r2SCAN run on W3VCN [Imm2], -3% biaxial strain in the (010) plane finished: cell parameter a = 4.089 Å, cell length b = 4.308 Å, unit-cell parameter c = 7.632 Å, D_calc = 15.53 g cm⁻³, mean distance to the closest neighbouring atom = 2.026 Å, shortest C–neighbor distance in the first coordination shell = 2.038 Å
PET-OMAD-S (machine-learned potential) run on GaInTe [P3m1], [0001] axis strained uniaxially by +1% (remark: without LO-TO splitting) finished: highest-frequency Γ mode without LO–TO splitting = 136 cm-1
optB88-vdW run on GeHfO8Ti2 [Cmmm] finished: calculated minimum direct band gap = 1.840 eV
r²SCAN+SOC run on Nb3Ta2Mo2 [R-3m] finished: average DOS within approximately ±0.2 eV of the Fermi level = 0.940 states/eV per atom
r2SCAN run on CdCrF6In [P312] (remark: without LO-TO splitting) finished: highest-frequency Γ mode without LO–TO splitting = 503 cm-1
r2SCAN run on CuGaMg6 [I4/mmm] finished: V/N = 20 Å^3/atom
HSE06 run on CdRh3 [P63/mmc] (remark: without LO-TO splitting) finished: highest-frequency Γ mode without LO–TO splitting = 228 cm-1
r2SCAN run on CrP [I41md] (remark: without LO-TO splitting) finished: highest-frequency Γ mode without LO–TO splitting = 454 cm-1